cyclo[CCCH2CH2CCHCH2CH]* → cyclo[CCCH2CH2CCCH2CH]* + H* on Ru(0001) | harmonic transition-state theory on r2SCAN+rVV10//rev-vdW-DF2 (remark: the same calculation in rev-vdW-DF2 missed its lab check on barriers) | log₁₀ of the forward rate constant kf (s⁻¹) at 200 °C: 11.8 | log₁₀ of the forward rate constant kf (s⁻¹) at 300 °C: 12.1 | log₁₀ of the forward rate constant kf (s⁻¹) at 400 °C: 12.3 | log₁₀(k_−1/s⁻¹), reverse step, per site with θ = 1 for each reacting adsorbate, T = 300 °C: 7.0
the reaction Co(CH2CHCH2)* → Co* + CH2CHCH2* on Co/Si-terminated CoSi(100) precovered with 15.4 Si per nm², 1.17 nm² cell | harmonic transition-state theory on optB88-vdW//rev-vdW-DF2 (remark: the same calculation in rev-vdW-DF2 missed its lab check on clean surfaces' barriers; the surface itself rearranges; the layer rearranges into a higher form than its reference, and a lower one may exist) | log₁₀ of the forward rate constant kf (s⁻¹) at 200 °C: 3.2 | log₁₀ of the forward rate constant kf (s⁻¹) at 300 °C: 4.9 | log₁₀ of the forward rate constant kf (s⁻¹) at 400 °C: 6.2 | log₁₀(k_−1/s⁻¹), reverse step, per site with θ = 1 for each reacting adsorbate, T = 300 °C: -4.8
dissociation of adsorbed CHOH into adsorbed COH and H on the Co/Si-terminated CoSi2(110) surface | harmonic transition-state theory on RPBE//rev-vdW-DF2 | log₁₀ of the forward rate constant kf (s⁻¹) at 200 °C: 2.9 | log₁₀ of the forward rate constant kf (s⁻¹) at 300 °C: 4.7 | log₁₀ of the forward rate constant kf (s⁻¹) at 400 °C: 5.9 | log₁₀(k_−1/s⁻¹), reverse step, per site with θ = 1 for each reacting adsorbate, T = 300 °C: 7.5
SiCl3OC(CH3)(CHC(CH3)(O))_ad → SiCl2OC(CH3)(CHC(CH3)(O))_ad + Cl_ad on RuSi(110) (CsCl prototype, Ru/Si termination) | harmonic transition-state theory on rev-vdW-DF2 (remark: this method missed its lab check on barriers; a lower, chelated state may have been missed) | log₁₀ of the forward rate constant kf (s⁻¹) at 200 °C: 5.4 | log₁₀ of the forward rate constant kf (s⁻¹) at 300 °C: 6.6 | log₁₀ of the forward rate constant kf (s⁻¹) at 400 °C: 7.4